Within hybrid DFT (HSE06), an O vacancy near the interface of SiO₂-on-Si(001) (structure model 2) (distance to interface 1 = 5.2 Å, in a-SiO₂, Si coordination number 2) (remark: one site in one model) is found to have an integrated spin density in charge state +1 of 1 μ_B, a shortest Si–Si internuclear distance across the vacancy with defect charge q = +1 of 4.51 Å and a largest Hirshfeld-projected spin on any one atom, an Si atom, charge state +1 of 0.65 μ_B.
Within hybrid DFT (HSE06), zinc atom replacing molybdenum in a free-standing 2H-MoTe₂ monolayer (remark: the spin is unsure; such sites, shapes and spins missed their lab check) is found to have a M_tot (spin only, q = 0) of 4 μ_B.
interstitial H near the Si₃N₄/GaN interfaces on both polar faces (0.0 Å into the amorphous Si3N4 from interface 2, the N face, (000-1), of GaN against Si3N4, bonded to 1 N at charge +1, bonded to 1 N at charge -1) was studied in hybrid DFT (HSE06) (remark: one site in one model; the H stays a proton, with its electrons on the stack's own atoms), where its integrated spin density in charge state 0 equals 1 μ_B, its minimum bond length at the H atom (H–N bond), charge state 0 equals 1.016 Å, its intrinsic atomic orbital (IAO) partial charge of H in charge state 0 equals 0.29 e and its largest Hirshfeld-projected spin on any one atom, an Si atom, charge state 0 equals 0.50 μ_B.
Within hybrid DFT (HSE06), oxygen-vacancy–nitrogen complex near the interface of an amorphous Al₂O₃ film on amorphous InGa₃Zn₂O₈ (distance from interface 1 into the amorphous Al₂O₃: 0.7 Å) (remark: one site in one model; its depth differs with its charge) is found to have an integrated spin density in charge state +3 of 0.00 μ_B, a minimum bond length at the N atom (N–O bond), charge state +3 of 1.219 Å and an intrinsic atomic orbital (IAO) partial charge of N in charge state +3 of -0.10 e.
near-interface V_O, monoclinic HfO₂(001) on amorphous SiO₂ (site bonded to 3 Hf atoms, 1.5 Å on the monoclinic HfO₂ side of interface 1) was studied in hybrid DFT (HSE06) (remark: one site in one model), where its integrated spin density in charge state 0 equals 0.00 μ_B and its shortest Hf–Hf internuclear distance across the vacancy with defect charge q = 0 equals 3.33 Å.
Within hybrid DFT (HSE06), a C dangling bond (backed by three Si) near the interface of nitrided SiO2 on 4H-SiC(11-20) (0.8 Å into the 4H-SiC from interface 2) (remark: one site in one model) is found to have an integrated spin density in charge state -1 of 0.00 μ_B, a minimum bond length at the C atom (C–Si bond), charge state -1 of 1.79 Å and an intrinsic atomic orbital (IAO) partial charge of C in charge state -1 of -1.24 e.
Within hybrid DFT (HSE06), Si₂N₂O/Si(001) interface with a nearby oxygen vacancy (distance to interface 2 = 0.5 Å, in a-Si₂N₂O, Si coordination number 2) (remark: one site in one model) is found to have an integrated spin density in charge state 0 of 0.00 μ_B and a shortest Si–Si internuclear distance across the vacancy with defect charge q = 0 of 2.36 Å.
an O vacancy with added S near the interface of amorphous SiO2 on amorphous InGaZnO4 (model 2) (0.5 Å into the amorphous InGaZnO4 from interface 2) was studied in hybrid DFT (HSE06) (remark: one site in one model), where its integrated spin density in charge state +1 equals 1 μ_B, its minimum bond length at the S atom (S–Si bond), charge state +1 equals 2.109 Å, its intrinsic atomic orbital (IAO) partial charge of S in charge state +1 equals -0.11 e and its largest Hirshfeld-projected spin on any one atom, an S atom, charge state +1 equals 0.61 μ_B.
Within hybrid DFT (HSE06), a-Al₂O₃/a-In₃GaZn₂O₈ interface with a nearby oxygen vacancy (distance to interface 2 = 3.2 Å, in a-Al₂O₃, Al coordination number 3) (remark: one site in one model) is found to have an integrated spin density in charge state +2 of 0.00 μ_B and a shortest Al–Al internuclear distance across the vacancy with defect charge q = +2 of 3.03 Å.
Within hybrid DFT (HSE06), an N vacancy in the near-interface region of a SiO₂/Si₃N₄ heterostructure (distance to interface 2 = 6.2 Å, in a-Si₃N₄, Si coordination number 3) (remark: one site in one model) is found to have an integrated spin density in charge state 0 of 1 μ_B, a shortest Si–Si internuclear distance across the vacancy with defect charge q = 0 of 2.85 Å and a largest Hirshfeld-projected spin on any one atom, an Si atom, charge state 0 of 0.58 μ_B.
Within hybrid DFT (HSE06), Mo on an outer site of N in free-standing monolayer MoSi2N4 (remark: such sites, shapes and spins missed their lab check) is found to have a M_tot (spin only, q = 0) of 3 μ_B and a M_tot (spin only, q = -1) of 2 μ_B.
an N vacancy near the interface of Si3N4 on Si(001) (1.6 Å into the amorphous Si3N4 from interface 2, at a site bonded to 3 Si) was studied in hybrid DFT (HSE06) (remark: one site in one model), where its integrated spin density in charge state -1 equals 0.00 μ_B and its shortest Si–Si internuclear distance across the vacancy with defect charge q = -1 equals 2.50 Å.
Within hybrid DFT (HSE06), V_O with 2 N substituting for 2 adjacent O, near the amorphous Al₂O₃/amorphous InGaZnO₄ interface (distance from interface 1 into the amorphous Al₂O₃: 2.0 Å) (remark: one site in one model) is found to have an integrated spin density in charge state +3 of 1 μ_B and a largest Hirshfeld-projected spin on any one atom, an N atom, charge state +3 of 0.65 μ_B.
Within rev-vdW-DF2 on r²SCAN+rVV10 geometries, one N atom on free-standing pristine hexagonal bilayer SiO2 (at the transition state for passing through) is found to have a net spin magnetisation of 3 μ_B.
one N atom on free-standing graphene with a six-atom hole (one ring) whose 6 rim atoms are replaced by N (at its landing spot on the sheet) was studied in rev-vdW-DF2 on r²SCAN+rVV10 geometries, where its net spin magnetisation equals 1 μ_B.
extra H atom at an interstitial site near the amorphous ZrO₂/amorphous Al₂O₃ interface (depth of 2.7 Å in amorphous Al₂O₃ from interface 1, 1 O neighbor(s) in charge state +1, 1 Al neighbor(s) in charge state -1) was studied in hybrid DFT (HSE06) (remark: one site in one model), where its integrated spin density in charge state +1 equals 0.00 μ_B, its minimum bond length at the H atom (H–O bond), charge state +1 equals 1.015 Å and its intrinsic atomic orbital (IAO) partial charge of H in charge state +1 equals 0.38 e.
niobium atom replacing tungsten in a free-standing 2H-WTe₂ monolayer was studied in hybrid DFT (HSE06) (remark: such sites, shapes and spins missed their lab check), where its M_tot (spin only, q = -1) equals 0.0 μ_B, its separation between the Nb atom and its closest neighbour, Te, for q = -1 equals 2.76 Å and its net atomic charge of Nb from Bader analysis, charge state -1 equals 1.18 e.
an O-vacancy defect with NH added, near the a-HfO₂/a-In₂O₃ heterointerface (distance from interface 1 into the amorphous HfO₂: 0.0 Å) was studied in hybrid DFT (HSE06) (remark: one site in one model; the passivant doesn't stay bonded at the defect; its depth differs with its charge), where its integrated spin density in charge state +2 equals 0.00 μ_B.
an O vacancy with added N near the interface of amorphous HfO2 on amorphous In3GaZn2O8 (0.0 Å into the amorphous HfO2 from interface 2) was studied in hybrid DFT (HSE06) (remark: one site in one model), where its integrated spin density in charge state +1 equals 0.00 μ_B, its minimum bond length at the N atom (N–O bond), charge state +1 equals 1.49 Å and its intrinsic atomic orbital (IAO) partial charge of N in charge state +1 equals -0.60 e.
Within hybrid DFT (HSE06), oxygen-vacancy–nitrogen complex near the interface of an amorphous Al₂O₃ film on amorphous InGaZn₄O₇ (distance from interface 2 into the amorphous InGaZn₄O₇: 0.2 Å) (remark: one site in one model) is found to have an integrated spin density in charge state +2 of 1 μ_B, a minimum bond length at the N atom (N–O bond), charge state +2 of 1.36 Å, an intrinsic atomic orbital (IAO) partial charge of N in charge state +2 of -0.45 e and a largest Hirshfeld-projected spin on any one atom, an N atom, charge state +2 of 0.70 μ_B.
vanadium on W's site beside a vacancy of S in free-standing monolayer 2H-WS2 was studied in hybrid DFT (HSE06) (remark: such sites, shapes and spins missed their lab check), where its M_tot (spin only, q = +1) equals 2 μ_B, its separation between the V atom and its closest neighbour, S, for q = +1 equals 2.29 Å, its net atomic charge of V from Bader analysis, charge state +1 equals 1.38 e, its M_tot (spin only, q = 0) equals 1 μ_B, its separation between the V atom and its closest neighbour, S, for q = 0 equals 2.29 Å and its net atomic charge of V from Bader analysis, charge state 0 equals 1.39 e.
Within hybrid DFT (HSE06), an O vacancy close to the interface between Al₂O₃ and 4H-SiC(0001) (amorphous Al₂O₃ on 4H-SiC(0001) (Si face), interface no. 1, 2.9 Å from the interface into the Al₂O₃, site with 3 Al nearest neighbours) (remark: one site in one model) is found to have an integrated spin density in charge state 0 of 0.00 μ_B and a shortest Al–Al internuclear distance across the vacancy with defect charge q = 0 of 2.74 Å.
Within hybrid DFT (HSE06), oxygen vacancy near the Al₂O₃/GaN(0001) interface (N-face (000-1) GaN/a-Al₂O₃ interface 2, site 3.2 Å into the Al₂O₃, bonded to 3 Al) (remark: one site in one model) is found to have an integrated spin density in charge state 0 of 0.00 μ_B and a shortest Al–Al internuclear distance across the vacancy with defect charge q = 0 of 3.08 Å.
Within r²SCAN+rVV10, free-standing monolayer h-BN with a divacancy (in a periodic sheet of 70 atoms) is found to have a net spin magnetisation of 0.00 μ_B, a radius of the widest straight channel through the sheet (to the nuclei) of 1.80 Å, an out-of-plane buckling of 0.03 Å and a largest displacement of an atom as the defect relaxes of 0.34 Å.